DFT results

formula; space group; experimental value; functional; remark; result
Mn3AuN; Pm-3m; -; DFT-r2SCAN; -; ΔH_f -0.50 eV per atom
orthorhombic BaNi₆Sb₂; Cmcm, #63; -; DFT-r2SCAN; -; "maximum on-site magnetic moment 0.82 μB; magnetization 0.15 T; absolute value of the spin polarization at E_F 25 %; FM stabilisation energy against the most favourable competing order 5 meV per magnetic atom"
Sc2Ti2B5C; P-3m1; -; DFT-PBEsol; -; V/N 10.1 Å³ per atom
orthorhombic Cs₃SrTlPb₃; Cmc2₁, #36; -; mBJ; -; calculated E_g^dir − E_g (mBJ) 0.00 eV
monoclinic Mn₂Fe₃VO₈; C2/m, #12; -; r2SCAN+U; -; "ρ 4.94 g cm⁻³; decomposition energy (negative if stable) 30 meV atom⁻¹"
orthorhombic Cs₅MnS₄; I222, #23; -; DFT-PBE; -; ΔH_f -0.98 eV per atom
cubic La₂AgAl; Fm-3m, #225; -; DFT-r2SCAN; the magnetic order is undecided; "maximum on-site magnetic moment 0.08 μB; magnetization 0.04 T; absolute value of the spin polarization at E_F 27 %; FM stabilisation energy against the most favourable competing order 2 meV per magnetic atom"
monoclinic Cs₄Sn₃I₂Br₁₀; C2/m, #12; -; DFT-HSE06; -; calculated energy band gap 0.57 eV
βII-lithium iron silicate; -; -; a test of r2SCAN+U's magnetic order (no splitting calculated); -; average altermagnetic spin splitting (HSE06) 0.000 eV
orthorhombic beryllium carbonate (BeCO₃); Ama2, #40; BeCO3 (phase not stated): formation enthalpy = -2.1248 eV/atom (298.15 K); PBE0; -; ΔH_f -2.01 eV per atom
orthorhombic MgOsSi₂; Cmcm, #63; -; DFT-r2SCAN; -; ΔH_f -0.33 eV per atom
monoclinic TlLuTa₂O₈; P2, #3; -; DFT-HSE06; -; calculated min. direct gap 4.11 eV
tetragonal thallium fluoride (TlF); P4/nmm, #129; -; r2SCAN+rVV10; -; net magnetization 0.00 μB per atom
cubic Sr₂MnTiO₆; Fm-3m, #225; -; DFT-r2SCAN; -; "ρ 5.46 g cm⁻³; decomposition energy (negative if stable) -7 meV atom⁻¹; atomization energy per atom 5.90 eV per atom"
orthorhombic NiMnO₃; Cmcm, #63; NiMnO3 (R-3): saturation moment per atom = 0.088 μB (298 K, room temperature, not ground state); r2SCAN+rVV10; the magnetic order is undecided; net magnetization 0.00 μB per atom
filled skutterudite LaFe4As12; Im-3; -; DFT-r2SCAN; -; "ρ 7.31 g cm⁻³; decomposition energy (negative if stable) -19 meV atom⁻¹; atomization energy per atom 3.69 eV per atom; DOS(E_F) 0.41 per eV per atom"